{"formula": "cyclo[C(CHCH2)CHCHCHCH] surface species on molybdenum (110)", "xc": "rev-vdW-DF2", "d_min(C–Mo), adsorbate C to surface Mo [Å]": 2.20, "largest C-C bond length inside the adsorbate [Å]": 1.48}